First-principles data

CaFeIrGe2 (I-4m2) was studied in DFT (LDA), where its bulk modulus equals 128 GPa.

Within HISS, cubic Mo7Ru (Im-3m, No. 229) is found to have a bulk modulus of 305 GPa.